First-principles data

crystal, space group, system, method, remark, result
monoclinic HfO2, -, "point defect P_O, on the O site with 4 Hf neighbours at a mean 2.20 Å, net spin 0 μB at charge +5 and 1 μB at charge +4, in a metastable form at charge +5", r²SCAN, "it has rearranged away from the named sites; one charge is never the lowest (negative U); an unsure charge correction; one vibration describes it poorly; the host also self-traps holes; such barriers missed their lab check, and real ones can be far lower", "classical hole-capture energy barrier from the crossing of the configuration-coordinate curves, initial charge +4 0.10 eV; E_b (Marcus), hole capture, q = +4 0.07 eV"
alpha-GaN, -, "point defect Au_Ga, net spin 2 μB at charge 0 and 1 μB at charge -1", DD-r2SCAN, "from an extrapolated curve; such barriers missed their lab check, and real ones can be far lower", "classical barrier to electron trapping by the defect in charge state 0, from configuration-coordinate curves 1.30 eV; classical hole-capture energy barrier from the crossing of the configuration-coordinate curves, initial charge -1 1.28 eV"
diamond cubic Si, Fd-3m, "Al on Si's site next to Au on Si's site, net spin 2 μB at charge 0 and 1 μB at charge -1", DD-r2SCAN, "the spin is unsure; from an extrapolated curve; such barriers missed their lab check, and real ones can be far lower", "classical barrier to electron trapping by the defect in charge state 0, from configuration-coordinate curves 0.37 eV; classical hole-capture energy barrier from the crossing of the configuration-coordinate curves, initial charge -1 0.44 eV"
4H-SiC, -, "As_Si–V_C complex, on the hexagonal site of C and the hexagonal site of Si, net spin 0 μB at charge +1 and 1 μB at charge 0", HSE06, "the carrier changes its orbital on the way; from an extrapolated curve; such barriers missed their lab check, and real ones can be far lower", "classical barrier to electron trapping by the defect in charge state +1, from configuration-coordinate curves 0.11 eV"
beta-Si3N4, P6_3/m, "point defect Mg_Si, net spin 2 μB at charge 0 and 1 μB at charge -1", DD-r2SCAN, "from an extrapolated curve; such barriers missed their lab check, and real ones can be far lower", "classical hole-capture energy barrier from the crossing of the configuration-coordinate curves, initial charge -1 0.06 eV; E_b (Marcus), hole capture, q = -1 0.02 eV"